InPbTe2 [R-3m, no. 166]; RPBE; mean density of states in a window of roughly ±0.4 eV centred on E_F 0.440 states/eV per atom